Computed values

Crystal	Space group	System	Functional	Remark	Result
manganese cobalt germanide (MnCoGe)	#194	(10-10) surface, 7.0 Å film	PBEsol+DMFT	-	largest screened d-shell local moment in the paramagnetic phase 2.977 μB; largest instantaneous d-shell magnetic moment 3.273 μB
titanium telluride (TiTe2)	#166	sheet, 1 layer	PBEsol+DMFT	-	largest screened d-shell local moment in the paramagnetic phase 0.125 μB; largest instantaneous d-shell magnetic moment 1.531 μB; quasiparticle mass renormalisation 1.163
TiAu2	I4/mmm	Ge substituting for Au, 1 in 18	PBEsol+DMFT	-	largest screened d-shell local moment in the paramagnetic phase 0.654 μB; largest instantaneous d-shell magnetic moment 1.714 μB
Mo2V2S7Te	#156	neutral S vacancy (site 6 of 7), 36-atom cell	PBEsol+DMFT	-	largest screened d-shell local moment in the paramagnetic phase 0.612 μB; largest instantaneous d-shell magnetic moment 1.862 μB
Cs3CoH6	Fm-3m	(110) surface, 12.4 Å film	PBEsol+DMFT	-	largest screened d-shell local moment in the paramagnetic phase 0.018 μB; largest instantaneous d-shell magnetic moment 1.193 μB
FeIr2 intermetallic	#12	(100) surface, 9.3 Å film	PBEsol+DMFT	not the ground state	largest screened d-shell local moment in the paramagnetic phase 1.541 μB; largest instantaneous d-shell magnetic moment 2.283 μB; quasiparticle mass renormalisation 2.246
tantalum bismuth sulfide (Ta3Bi2S6)	#193	Bi-site Mo, 1 in 8	PBEsol+DMFT	-	largest screened d-shell local moment in the paramagnetic phase 3.437 μB; largest instantaneous d-shell magnetic moment 3.649 μB
niobium molybdenum oxide (NbMoO4)	#119	neutral Nb antisite on the Mo site, 30-atom cell	PBEsol+DMFT	-	largest screened d-shell local moment in the paramagnetic phase 0.187 μB; largest instantaneous d-shell magnetic moment 1.641 μB
L12 CrPd3	-	neutral H interstitial, 32-atom cell	PBEsol+DMFT	-	largest screened d-shell local moment in the paramagnetic phase 4.394 μB; largest instantaneous d-shell magnetic moment 4.475 μB
TaNiCu intermetallic	#187	(11-20) surface, 4.1 Å film	PBEsol+DMFT	-	largest screened d-shell local moment in the paramagnetic phase 0.097 μB; largest instantaneous d-shell magnetic moment 1.036 μB; quasiparticle mass renormalisation 1.185
Heusler FeCo2Ge	Fm-3m	Mg substituting for Co, 25% Mg	PBEsol+DMFT	-	largest screened d-shell local moment in the paramagnetic phase 2.028 μB; largest instantaneous d-shell magnetic moment 2.394 μB
potassium lanthanum iron oxide (KLaFe2O6)	#123	neutral La antisite on the K site, 40-atom cell	PBEsol+DMFT	-	largest screened d-shell local moment in the paramagnetic phase 3.893 μB; largest instantaneous d-shell magnetic moment 4.035 μB
Hf3VN4	R-3m	-	PBEsol+DMFT	-	largest screened d-shell local moment in the paramagnetic phase 0.660 μB; largest instantaneous d-shell magnetic moment 1.854 μB
sodium molybdenum thallium fluoride (NaMoTl2F6)	#225	Tl-site Pb, 1 in 6	PBEsol+DMFT	-	largest screened d-shell local moment in the paramagnetic phase 2.859 μB; largest instantaneous d-shell magnetic moment 2.954 μB
Rh4Co intermetallic	#87	(110) surface, 8.3 Å film	PBEsol+DMFT	-	largest screened d-shell local moment in the paramagnetic phase 1.214 μB; largest instantaneous d-shell magnetic moment 1.824 μB; quasiparticle mass renormalisation 1.901
TaMoRh3Co3 intermetallic	#187	neutral H interstitial, 24-atom cell	PBEsol+DMFT	-	largest screened d-shell local moment in the paramagnetic phase 0.343 μB; largest instantaneous d-shell magnetic moment 1.786 μB
Ni3ZnSi2	P6/mmm	neutral Zn vacancy, 36-atom cell	PBEsol+DMFT	-	largest screened d-shell local moment in the paramagnetic phase 0.061 μB; largest instantaneous d-shell magnetic moment 0.957 μB
FeRhSe2	P-4m2	sheet, 2 layers	PBEsol+DMFT	-	largest screened d-shell local moment in the paramagnetic phase 0.446 μB; largest instantaneous d-shell magnetic moment 1.959 μB; quasiparticle mass renormalisation 1.402
HfCo6Zn5 intermetallic	-	(010) film, about 12 Å thick ({110} on the underlying cubic axes), with Hg for the outermost Zn	PBEsol+DMFT	-	largest screened d-shell local moment in the paramagnetic phase 0.637 μB; largest instantaneous d-shell magnetic moment 1.471 μB; quasiparticle mass renormalisation 1.949
Co2AuSn intermetallic	#47	neutral Sn antisite on the Au site, under +1% of biaxial strain in the (100) plane ({110} on the underlying tetragonal axes), 32-atom cell	PBEsol+DMFT	-	largest screened d-shell local moment in the paramagnetic phase 0.502 μB; largest instantaneous d-shell magnetic moment 1.470 μB
Co2P2O7	#14	-	PBEsol+DMFT	not the ground state	largest screened d-shell local moment in the paramagnetic phase 2.914 μB; largest instantaneous d-shell magnetic moment 2.929 μB
Ti3CrRu4	P4/mmm	-	PBEsol+DMFT	-	largest screened d-shell local moment in the paramagnetic phase 2.306 μB; largest instantaneous d-shell magnetic moment 2.947 μB
NiAu2Zn intermetallic	#99	-	PBEsol+DMFT	-	largest screened d-shell local moment in the paramagnetic phase 0.102 μB; largest instantaneous d-shell magnetic moment 0.940 μB; quasiparticle mass renormalisation 1.340
manganese gold oxide (MnAuO3)	#11	neutral H interstitial, 30-atom cell	PBEsol+DMFT	not the ground state	largest screened d-shell local moment in the paramagnetic phase 4.670 μB; largest instantaneous d-shell magnetic moment 4.705 μB